Simulation summary

At the DFT-PBEsol level, orthorhombic PtAg$_{3}$HgCu$_{3}$ [Pmmm, no. 47] shows a formation energy of 0.06 eV per atom.

According to r2SCAN+D3(BJ)-ATM, a sheet of Mo2S3Te [C2/m] (1 layer) has a formation energy of -0.79 eV per atom.

According to PBEsol+D3(BJ), Mg6Zn2Se5STe2 [Fmm2] (remark: doubtful: it includes the strain energy of another functional's geometry) has a formation energy of -0.95 eV per atom.

According to SOGGA, MgPdGa [P-62m] (remark: doubtful: it includes the strain energy of another functional's geometry) has a formation energy of -0.57 eV per atom.

At the PET-OMat-S (machine-learned potential) level, Nb4Pd9Pt3 [Cm] shows a formation energy of -0.52 eV per atom.

According to DFT (LDA), orthorhombic Sn$_{3}$SiGe [Imma, no. 74] has a formation energy of 0.11 eV per atom.

According to BEEF-vdW, LaRh4Hg [F-43m] has a formation energy of -0.28 eV per atom.

At the PET-OMAD-S (machine-learned potential) level, rhombohedral Cs$_{5}$AuAsP [R3m, no. 160] shows a formation energy of -0.39 eV per atom.

At the DFT-HSE06 level, hexagonal Co$_{7}$Pd$_{3}$ [P$\bar{6}$m2, no. 187] shows a formation energy of -0.10 eV per atom.

At the DFT-PBEsol level, monoclinic InCu$_{3}$Au$_{4}$Sn$_{4}$ [C2/m, no. 12] shows a formation energy of -0.09 eV per atom.

At the r2SCAN-L level, Fr2BiF6 [P-3m1] (remark: doubtful: it includes the strain energy of another functional's geometry) shows a formation energy of -2.53 eV per atom.

At the DFT-r2SCAN level, hexagonal Pd$_{6}$Ge$_{2}$S [P$\bar{6}$2m, no. 189] shows a formation energy of -0.39 eV per atom.

At the DFT-PBEsol level, monoclinic Ag$_{5}$Au$_{3}$CuSn$_{2}$ [Cm, no. 8] shows a formation energy of 0.00 eV per atom.

At the DFT-PBEsol level, monoclinic HgTl$_{2}$SnI$_{4}$ [C2/m, no. 12] shows a formation energy of -0.61 eV per atom.

At the GAM level, CdHgZn2Te3Se [Pm] shows a formation energy of -0.29 eV per atom.

At the DFT-HSE06 level, monoclinic Sc$_{6}$S$_{5}$ [C2/m, no. 12] shows a formation energy of -1.87 eV per atom.

According to PET-OMAD-S (machine-learned potential), orthorhombic Cu$_{3}$Pd$_{3}$Au$_{6}$In$_{4}$ [Fmmm, no. 69] has a formation energy of -0.23 eV per atom.

According to rVV10, orthorhombic SnGe$_{3}$S$_{4}$Se$_{4}$ [P222, no. 16] has a formation energy of -0.26 eV per atom.

At the DFT-HSE06 level, trigonal lead metaantimonate [P$\bar{3}$1m, no. 162] shows a formation energy of -1.45 eV per atom.

At the DFT-PBEsol level, V4W4Sn [Imm2] shows a formation energy of 0.04 eV per atom.

At the DFT-HSE06 level, tetragonal SrRhCoAs$_{2}$ [I$\bar{4}$m2, no. 119] (remark: doubtful: it includes the strain energy of another functional's geometry) shows a formation energy of -0.66 eV per atom.

According to DFT-HSE06, CaHfSiO5 [C2/c] has a formation energy of -3.32 eV per atom.

At the MS0 level, monoclinic BiAlTe$_{3}$ [P2$_{1}$/m, no. 11] (remark: doubtful: it includes the strain energy of another functional's geometry) shows a formation energy of -0.26 eV per atom.

At the DFT-r2SCAN level, monoclinic Lu$_{2}$SiGeO$_{7}$ [Cm, no. 8] shows a formation energy of -3.17 eV per atom.

According to MACE-MPA-0 (machine-learned potential), V7Co [I4/mmm] has a formation energy of -0.07 eV per atom.

According to PET-OMat-S (machine-learned potential), monoclinic Hf$_{2}$PtS$_{2}$Te$_{2}$Se$_{2}$ [Cm, no. 8] (remark: doubtful: it includes the strain energy of another functional's geometry) has a formation energy of -0.87 eV per atom.

According to optB86b-vdW, MoZn3 [P63/mmc] (remark: doubtful: it includes the strain energy of another functional's geometry) has a formation energy of 0.02 eV per atom.

At the MACE-MPA-0 (machine-learned potential) level, rhombohedral CsRbInBiI$_{6}$ [R3, no. 146] shows a formation energy of -1.07 eV per atom.

According to DFT (LDA), In3GaPAs3 [P3m1] (remark: doubtful: it includes the strain energy of another functional's geometry) has a formation energy of -0.20 eV per atom.

At the r2SCAN+D3(BJ)-ATM level, orthorhombic ZnAlNO [Pca2$_{1}$, no. 29] shows a formation energy of -1.71 eV per atom.

According to DFT-r2SCAN, orthorhombic Y$_{3}$IrO [Cmcm, no. 63] has a formation energy of -1.70 eV per atom.

At the SevenNet-l3i5 (machine-learned potential) level, orthorhombic NiGe [Pnma] shows a formation energy of -0.32 eV per atom.